{"compound": "oxygen-deficient Al-doped rutile TiO₂ (2 Ti-site Al and 1 O vacancy in 8 f.u.)", "system": "lowest arrangement found, (101) film at -2% biaxial strain, space group P1, the ideal rutile cell's axes", "method": "PBEsol on r2SCAN+rVV10 geometries", "remark": "this method missed its lab check", "optical permittivity along a": 5.71, "optical permittivity along b": 5.67, "optical permittivity along c": 6.53}
{"compound": "HfHCl⁻ + Cl dissociation channel of isolated HfHCl₂⁻", "method": "ωB97M-V//ωB97X-D3(BJ)", "remark": "not checked against measurements", "dissociation energy at 0 K [eV]": 5.41}
{"compound": "hydroxylated bixbyite Y₂O₃(111) surface with a bridging OH density of 3.1 nm⁻²", "system": "reaction OH* + aniline → NHPh* + H2O (surface group's replacement), 1.94 nm² cell", "method": "transition-state theory on r2SCAN+rVV10", "remark": "not checked against measurements; a higher saddle may lie on the way; the product isn't quite the equation's; the products lie above the transition state", "log10 of the rate constant of crossing the barrier in s⁻¹ (from the adsorbed state, 100 °C)": 1.8, "log10 of the rate constant of crossing the barrier in s⁻¹ (from the adsorbed state, 200 °C)": 4.3, "log10 of the rate constant of crossing the barrier in s⁻¹ (from the adsorbed state, 300 °C)": 5.9, "log10 of the rate constant of crossing the barrier in s⁻¹ (from the adsorbed state, 400 °C)": 7.0}
{"compound": "amorphous In-Ga-Zn-O (In:Ga:Zn = 10:1:1)", "system": "O atom (bonded to 3 In; 2.81 Å from the defect) at an O vacancy holding one H (charge +1; as H on metal; the missing O was bonded to 3 In; nearest metals In at 2.0 Å, In at 2.3 Å, In at 2.4 Å, In at 3.1 Å and In at 3.6 Å)", "method": "LAK on r2SCAN geometries", "remark": "such values missed their lab check; a learned potential made the glass", "quadrupole coupling C_Q of ¹⁷O [MHz]": 3.87}
{"compound": "amorphous In-Ga-Zn oxide (In:Ga:Zn = 2:1:3)", "system": "In atom (neighbours O at 2.07, 2.12, 2.24, 2.25, 2.28 and 2.34 Å; nearest metal Zn at 3.00 Å; 3.44 Å from the defect) at interstitial H (charge 0; as H on metal; nearest metals Zn at 1.7 Å, Zn at 1.7 Å, Zn at 2.6 Å, Zn at 2.8 Å and Zn at 3.1 Å)", "method": "HSE06 on r2SCAN geometries", "remark": "a learned potential made the glass; this form is never the stable one in HSE06", "net s spin on the atom (in its PAW sphere) [electrons]": -0.001, "net p spin on the atom (in its PAW sphere) [electrons]": -0.001, "net d spin on the atom (in its PAW sphere) [electrons]": 0.000}
{"compound": "C2H2 adsorbed on Si/Ti-terminated Ti5Si3(0001)", "method": "RPBE//rev-vdW-DF2", "remark": "the same calculation in rev-vdW-DF2 missed its lab check on binding energies; its magnetic state may differ from rev-vdW-DF2's; the program warned about an electronic state", "harmonic free energy of adsorption at 10 Pa (200 °C) [eV]": -2.23, "harmonic free energy of adsorption at 10 Pa (300 °C) [eV]": -1.97, "harmonic free energy of adsorption at 10 Pa (400 °C) [eV]": -1.71}
{"compound": "SiCl₂* on Si-terminated t-MoSi₂(112)", "method": "r2SCAN+rVV10//rev-vdW-DF2", "remark": "the same calculation in rev-vdW-DF2 missed its lab check", "adsorption energy (negative if bound) [eV]": -2.51, "formation energy (against HCl(g), SiH4(g) and H2(g)) [eV]": -2.42}
{"compound": "an O vacancy near the interface of amorphous ZrO2 on amorphous Al2O3", "system": "5.2 Å into the amorphous Al2O3 from interface 1, total charge +1, reaction: H in the O vacancy → the vacancy + H on a nearby anion", "method": "DFT-HSE06", "remark": "one path at one site in one model; not checked against measurements", "forward barrier [eV]": 1.46, "reverse barrier [eV]": 1.10, "reaction energy (final less initial state) [eV]": 0.36}
{"compound": "aqueous cleavage of the Si-N bond of Si(NH2)2(OH)-NHSiH3 (a cluster model of silicon nitride) by water (helped by acetic acid)", "system": "3 further explicit waters, etchant at 1 mol/L, associative path", "method": "LC-ωPBE-D3(BJ)/SMD//B3LYP-D4", "remark": "this method missed its lab check", "Gibbs energy of the reactant complex relative to the separated reactants (25 °C) [kJ/mol]": 1.1, "Gibbs energy of the first transition state relative to the separated reactants (Si-O forms, 25 °C) [kJ/mol]": 16.9, "Gibbs energy of the first intermediate relative to the separated reactants (adduct, 25 °C) [kJ/mol]": 4.0, "Gibbs energy of the second intermediate relative to the separated reactants (adduct, 25 °C) [kJ/mol]": -5.7, "Gibbs energy of the third transition state relative to the separated reactants (2 H transfers, 25 °C) [kJ/mol]": -2.7, "Gibbs energy of the third intermediate relative to the separated reactants (adduct, 25 °C) [kJ/mol]": -45.4}
{"compound": "amorphous Al₂O₃ surface with F at an areal density of 7.2 atoms/nm²", "system": "surface F atom (bonded to Al, and to Al of the adsorbate; 0.4 Å above the adsorbate-free surface's top heavy atom) beside intact adsorbed AlEt3, coverage 0.90 per nm²", "method": "r2SCAN ΔSCF on r2SCAN+rVV10 geometries", "remark": "its lab check passed, but had no case like this; one small patch, and a learned potential made the glass; the surface is metastable, as it has a lower form; partly dissociated, with a bond stretched by over 18%; a bond of the surface opens", "core-level F 1s binding energy (from the vacuum level of the adsorbate-free surface, calibrated to one measured line) [eV]": 693.71}
{"compound": "dissociative ionization of gaseous GeH(OH) by electron impact to give GeH + OH⁺ + 2 e⁻", "method": "PBE0-D3(BJ)//ωB97X-D3(BJ)", "remark": "not checked against measurements", "thermochemical threshold energy at 0 K [eV]": 17.12}
{"compound": "amorphous In-Ga oxide (In:Ga = 1:2)", "system": "Ga atom (bonded to 4 O; 3.75 Å from the defect) at interstitial H (charge -1; as a hydroxyl; nearest metals In at 2.4 Å, In at 2.7 Å, In at 2.7 Å, In at 2.8 Å and In at 3.0 Å)", "method": "DFT-r2SCAN", "remark": "such values missed their lab check; a learned potential made the glass; it may ionize in a larger cell; metals trap two of the electrons, and in HSE06 such forms are almost never as stable as charge +1; includes a lasting rearrangement of the glass", "quadrupole coupling C_Q of ⁷¹Ga [MHz]": 14.6, "field-gradient asymmetry η": 0.34}
{"compound": "isolated neutral H–Xe atom pair", "system": "lowest electronic state found, spin-unrestricted", "method": "scalar-relativistic r2SCAN", "expectation value of S² (0.25 Å apart)": 0.75, "expectation value of S² (0.3 Å apart)": 0.75, "expectation value of S² (0.35 Å apart)": 0.75, "expectation value of S² (0.4 Å apart)": 0.75, "expectation value of S² (0.45 Å apart)": 0.75, "expectation value of S² (0.5 Å apart)": 0.75}
{"compound": "Lu-doped wurtzite AlN with Lu on 25% of cation sites", "system": "stress-free, one quasi-random Al36Lu12N48 cell", "method": "DFT (LDA)", "static permittivity perpendicular to c (at fixed strain)": 9.32, "static permittivity along c (at fixed strain)": 11.91}
{"compound": "reaction cyclo[C(C)CCC(CC)CHCH]* → cyclo[C(C)CCC(C)CHCH]* + C* on Ru(10-15)", "method": "optB88-vdW//rev-vdW-DF2", "remark": "not checked against measurements", "reaction energy (each species adsorbed separately) [eV]": 0.36}
{"compound": "bare α-quartz SiO2(0001), closed by siloxane bridges", "system": "band of the antisymmetric Si-O stretch of O bonded to Hf and two Si (the lower in wavenumber of 2 such; one mode per cell) at the reacting site after the step HfCl4 → HfCl3* + Cl*, 1.4 nm² cell", "method": "DFT-PBEsol", "remark": "the product may have lower forms", "mean length of the stretching bonds [Å]": 1.638}
{"compound": "amorphous In-Ga-Zn oxide (In:Ga:Zn = 3:1:2)", "system": "O atom (bonded to 2 In and 2 Zn; 3.56 Å from the defect) at an O vacancy holding two H (charge +2; as one H on metal and a hydroxyl; the missing O was bonded to 4 In; nearest metals In at 2.0 Å, In at 2.2 Å, In at 2.3 Å, In at 2.5 Å and Ga at 3.5 Å)", "method": "LAK on r2SCAN geometries", "remark": "such values missed their lab check; a learned potential made the glass; includes a lasting rearrangement of the glass", "quadrupole coupling C_Q of ¹⁷O [MHz]": 1.91}
{"compound": "adsorbed CF₄ on clean Cu₂O(111)", "system": "coverage 0.81 per nm², intact", "method": "r2SCAN+rVV10", "remark": "the surface is metastable, as it has a lower form", "net Bader charge on the adsorbate [e]": -0.04, "vacuum level shift on adsorption [eV]": -0.14}
{"compound": "Al substituting for Co at the coincidence interface of B20 CoSi(001) with O-terminated α-quartz SiO2(0001)", "system": "one solute atom per 1.54 nm², matched at 8:7 surface cells, rotated by 0°, SiO2 strained by 2.9% and 1.8%", "method": "DFT-r2SCAN", "remark": "not checked against measurements; an idealized interface, with no sites tried inside the SiO2; the partner has distorted; the host has moments that may be an artifact; the interface was relaxed in a higher electronic state", "segregation energy from a substitutional site in bulk CoSi (negative if bound) (most stable site) [eV]": -2.44}
{"compound": "In₂O₃ in the amorphous phase", "system": "O atom (neighbours In at 2.07 Å (which has 4 O), In at 2.13 Å (4 O), In at 2.26 Å (5 O), In at 2.29 Å (5 O); 3.95 Å from the defect) at an O vacancy (charge +2; the missing O was bonded to 4 In; nearest metals In at 2.2 Å, In at 2.3 Å, In at 2.3 Å, In at 2.7 Å and In at 3.6 Å)", "method": "LAK with a full core hole on r2SCAN geometries", "remark": "such values missed their lab check; a learned potential made the glass; includes a lasting rearrangement of the glass", "shift of the onset of the O K-edge absorption (relative to the same atom without the defect) [eV]": 0.03, "shift of the centroid of the O K-edge absorption (relative to the same atom without the defect) [eV]": -0.22}
{"compound": "the aqueous cleavage of the Si-Si bond of Si(SiH3)F2-SiH3 (a cluster model of silicon) by H2F3⁻", "system": "3 further explicit waters, etchant at 1 mol/L, associative path", "method": "DLPNO-CCSD(T)/CBS//B3LYP-D4 plus ωB97M-V/SMD solvation", "remark": "this method missed its lab check", "Gibbs energy of the reactant complex relative to the separated reactants (25 °C) [kJ/mol]": 20.0, "Gibbs energy of the first intermediate relative to the separated reactants (adduct, 25 °C) [kJ/mol]": 5.2, "Gibbs energy of the second intermediate relative to the separated reactants (with the bond broken and a new group on the center, 25 °C) [kJ/mol]": 66.2, "Gibbs energy of the third transition state relative to the separated reactants (Si-F forms and 3 H transfers, 25 °C) [kJ/mol]": 73.0, "Gibbs energy of the product complex relative to the separated reactants (25 °C) [kJ/mol]": -131.0}
{"compound": "ABC-type thermal ALD of Ir on Ir(111) (A = Ir(MeCp)(chd), B = NH₃, C = H₂)", "system": "doses: 10 Pa for 2 s then 100 Pa for 10 s then 100 Pa for 10 s, with 5 s purges, chd: 1,3-cyclohexadiene", "method": "a mean-field microkinetic model on optB88-vdW//rev-vdW-DF2 (worse than guessing on published processes)", "remark": "this model missed its lab check; the model has no sink for the precursor's carbon, so any that stays limits growth; no growth of Ir, with solid C favoured; that may be false, as this functional puts deposition too far uphill", "net Ir growth per cycle (200 °C) [atoms/nm²]": 0.00, "net Ir growth per cycle (300 °C) [atoms/nm²]": 0.038}
{"compound": "butanal adsorbed on hydroxylated monoclinic ZrO2(-111), with 4.5 bridging OH per nm²", "system": "coverage 0.75 per nm², intact", "method": "ωB97M-V//r2SCAN+rVV10", "remark": "not checked against measurements; a bond of the surface opens", "adsorption energy (negative if bound) [eV]": -1.40}
{"compound": "clean Ta(110)", "system": "HfCl4 adsorbed, 1.23 nm² cell", "method": "r2SCAN+rVV10", "shortest distance from the molecule's Hf to the surface's Ta [Å]": 2.58, "shortest distance from the molecule's Cl to the surface's Ta [Å]": 2.56, "elongation of the molecule's most stretched Hf-Cl bond on adsorption [%]": 13, "net Bader charge of the adsorbed molecule [e]": -1.26}